compound; case; method; remark; base-10 logarithm of the per-site rate (s⁻¹, per free site) of barrier crossing from the gas at 1 Torr and 100 °C; base-10 logarithm of the per-site rate (s⁻¹, per free site) of barrier crossing from the gas at 1 Torr and 200 °C; base-10 logarithm of the per-site rate (s⁻¹, per free site) of barrier crossing from the gas at 1 Torr and 300 °C; base-10 logarithm of the per-site rate (s⁻¹, per free site) of barrier crossing from the gas at 1 Torr and 400 °C; log10(k/s⁻¹) from the adsorbed state at 100 °C; log10(k/s⁻¹) from the adsorbed state at 200 °C
α-cristobalite SiO2(101) with 4.9 single silanols per nm²; "reaction O-SiHCl2* + O3 → O-SiCl2(OOOH)* (oxidant's insertion; following O-H* + SiHCl3 → O-SiHCl2* + HCl; the grafted Si is bonded to one O of the surface), 1.63 nm² cell"; transition-state theory on ωB97M-V//r²SCAN+rVV10; "not checked against measurements; one determinant describes ozone poorly"; -5.2; -3.6; -2.6; -1.8; 1.9; 4.0